DFT results

r²SCAN+U run on CrV(PO4)2 (P1) finished: average volume of chromium atoms by Bader partitioning = 8.4 Å³, average volume of vanadium atoms by Bader partitioning = 7.8 Å³, average volume of phosphorus atoms by Bader partitioning = 2.8 Å³, average volume of oxygen atoms by Bader partitioning = 14.6 Å³
r2SCAN run on V2CrSi (Ama2, no. 40) finished: average volume of vanadium atoms by Bader partitioning = 10.4 Å³, average volume of chromium atoms by Bader partitioning = 11.9 Å³, average volume of silicon atoms by Bader partitioning = 16.2 Å³
r²SCAN+rVV10 run on PaZrI6 (P-31m, no. 162) finished: average volume of protactinium atoms by Bader partitioning = 23.2 Å³, average volume of zirconium atoms by Bader partitioning = 16.0 Å³, average volume of iodine atoms by Bader partitioning = 47.9 Å³
r2SCAN run on TmCuSb2 (P4/nmm) finished: average volume of thulium atoms by Bader partitioning = 16.3 Å³, average volume of copper atoms by Bader partitioning = 14.9 Å³, average volume of antimony atoms by Bader partitioning = 28.8 Å³
r2SCAN run on Ta4Nb5W2 (P-1) finished: average volume of tantalum atoms by Bader partitioning = 17.5 Å³, average volume of niobium atoms by Bader partitioning = 16.6 Å³, average volume of tungsten atoms by Bader partitioning = 19.9 Å³
r2SCAN run on SmMnSi (P4/nmm, no. 129) finished: average volume of samarium atoms by Bader partitioning = 21.2 Å³, average volume of manganese atoms by Bader partitioning = 14.1 Å³, average volume of silicon atoms by Bader partitioning = 25.5 Å³
r2SCAN run on K3ScGe2O7 (P63/mmc, no. 194) finished: average volume of potassium atoms by Bader partitioning = 19.5 Å³, average volume of scandium atoms by Bader partitioning = 8.4 Å³, average volume of germanium atoms by Bader partitioning = 7.8 Å³, average volume of oxygen atoms by Bader partitioning = 16.5 Å³
r2SCAN run on Ni2PdZn4 (I4/mmm, no. 139) finished: average volume of nickel atoms by Bader partitioning = 13.3 Å³, average volume of palladium atoms by Bader partitioning = 17.2 Å³, average volume of zinc atoms by Bader partitioning = 13.1 Å³
r2SCAN run on FePt4 (R-3m) finished: average volume of iron atoms by Bader partitioning = 10.4 Å³, average volume of platinum atoms by Bader partitioning = 15.9 Å³
r2SCAN run on CaPdIn2 (Cmcm, no. 63) finished: average volume of calcium atoms by Bader partitioning = 14.6 Å³, average volume of palladium atoms by Bader partitioning = 24.6 Å³, average volume of indium atoms by Bader partitioning = 25.9 Å³
r²SCAN+rVV10 run on Cs3AtO4 (Imm2, no. 44) finished: average volume of cesium atoms by Bader partitioning = 35.4 Å³, average volume of astatine atoms by Bader partitioning = 23.1 Å³, average volume of oxygen atoms by Bader partitioning = 18.1 Å³
r2SCAN run on Zr2Cr4Ga3N3 (C2/c, no. 15) finished: average volume of zirconium atoms by Bader partitioning = 13.6 Å³, average volume of chromium atoms by Bader partitioning = 10.1 Å³, average volume of gallium atoms by Bader partitioning = 17.1 Å³, average volume of nitrogen atoms by Bader partitioning = 10.2 Å³